First-principles data

Q: What does r2SCAN+rVV10 give for atomic Cl adsorbed on hydroxylated monoclinic ZrO2(-111), with 2.3 terminal OH, 2.3 bridging OH and 2.3 H2O per nm² (at an adsorbate coverage of 0.75 per square nanometre) (remark: not checked against measurements)?
A: The adsorption energy (negative if bound) is -1.41 eV and the adsorption energy (against half a free Cl2 molecule) is -0.10 eV.

Q: What does rev-vdW-DF2 give for Mo(C6H6)2 adsorbed on Mo(110) precovered with 1.7 C6H6 per nm² (1.75 nm² cell) (remark: this method missed its lab check on clean surfaces)?
A: The adsorption energy (negative if bound) is -1.54 eV and the change in adsorption energy from the clean surface (positive if weaker) is 0.49 eV.

Q: What does RPBE//rev-vdW-DF2 give for SiFI3 adsorbate on NbSi2(10-12), Si-terminated (remark: the same calculation in rev-vdW-DF2 missed its lab check)?
A: The adsorption energy (negative if bound) is 0.37 eV and the formation energy (against HF(g), SiH4(g), HI(g) and H2(g)) is -2.44 eV.

Task: estimate the r2SCAN+rVV10 result for GaMe3 adsorbed on Si0.5Ge0.5(100)-(2×1), with one Cl on each dimer atom (molecularly adsorbed at 0.82 per nm²) (remark: not checked against measurements; one random arrangement of the alloy; at best metastable, as a reacted form is lower in r2SCAN+rVV10).
Answer: adsorption energy (negative if bound) -0.39 eV